SevenNet-l3i5 (machine-learned potential) gives BaSi (Cmcm) (at 1.5 GPa) (remark: without LO-TO splitting) a highest phonon wavenumber at q = 0 (without LO–TO splitting) of 272 cm⁻¹.